Calculated properties

Within r2SCAN+rVV10, the reaction C7H18NSi* + H2O → SiMe3(NEt2) + OH* at a full inhibitor layer of (diethylamino)trimethylsilane (bound by SiMe3(NEt2) → SiC7H18N* + ½ H2; 1.9 per nm²) on bare Ru(0001) (1.57 nm² cell) is found to have a QTAIM charge of the reacting C atom at the transition state of -1.18 e, a QTAIM charge of the reacting N atom at the transition state of -1.42 e, a QTAIM charge of the reacting O atom at the transition state of -1.15 e and a QTAIM charge of the reacting H atom at the transition state of 0.47 e.